{"formula": "Ti3MoSi4", "sg": "Cmc21", "xc": "DFT (PBEsol)", "calculated energy gap [eV]": 0.00}
{"formula": "IrRuLa4 (1 0 0)", "sg": "#65", "case": "9.4 Å slab", "xc": "HISS+SOC", "calculated energy gap [eV]": 0.00}
{"formula": "RhCoMo6", "sg": "#200", "xc": "PBEsol+DMFT", "calculated energy gap [eV]": 0.00}
{"formula": "AgAuSb (1 1 0)", "sg": "#216", "case": "9.1 Å slab", "xc": "HSEsol", "calculated energy gap [eV]": 0.00}